DFT results

[r2SCAN] Y2AgAu3 in P-3m1: density of states at the Fermi level = 0.54 per eV per atom